compound; system; functional; remark; Bader charge on the adsorbate (net) [e]; ΔWF on adsorption [eV]; top harmonic vibrational frequency of the adsorbed species [cm-1]
atomic H adsorbed on Al/Rh-terminated RhAl(110) precovered with 3.0 AlCl per nm²; 1.01 nm² cell; rev-vdW-DF2; the search may have missed a lower arrangement of the layer; -0.31; -0.07; 1100
SiH3SiH2 adsorbed on Ni-terminated δ-Ni2Si(100) (axes b < a < c) precovered with 5.7 CO per nm²; 1.05 nm² cell; rev-vdW-DF2; the layer rearranges into a higher form than its reference, and a lower one may exist; 0.49; -0.12; 2162
SiH3SiH2 on tetragonal MoSi2(112), Si-terminated, precovered with CO (9.7 nm⁻²); 1.24 nm² cell; rev-vdW-DF2; "the surface itself rearranges; the layer rearranges into a lower form than its reference; an adsorbed state may be short-lived; the layer has a lower arrangement that the search missed; may include a further rebuilding of the surface"; 0.30; 0.18; 2199
SiH2I2* on Ni/Si-terminated NiSi(111) bearing 1.9 pre-adsorbed 1-dimethylamino-2-propoxide (dmap) ligands per nm²; 1.54 nm² cell, dmap: 1-dimethylamino-2-propoxide; rev-vdW-DF2; the layer has a lower arrangement that the search missed; -0.42; 1.59; 2079
adsorbed SiH2CH3 on the Si-terminated (111) surface of C54-phase TiSi2 at a preadsorbed Si coverage of 8.8 atoms nm⁻²; 1.36 nm² cell; rev-vdW-DF2; -; 0.29; -0.33; 3021